Simulation summary

HSE06 ΔSCF on r²SCAN geometries run on alpha-tin monoxide [P4/nmm], V_O–K_Sn, charge +1, atom: K with 3 O at 2.60 to 2.62 Å, part of the defect (remark: such values missed their lab check, which had only other elements) finished: K 2p core-level binding energy shift relative to substitutional K on the Sn site in charge state -1 = 0.79 eV
PBEsol ΔSCF on r²SCAN geometries run on quartz (silica) [P3221], K_i–C_O, charge -1, atom: K with 8 O at 2.49 to 3.01 Å and 1 Si at 3.00 Å, part of the defect (remark: such values missed their lab check, which had only other elements) finished: K 2p binding energy minus that of interstitial potassium in charge state +1 = -1.29 eV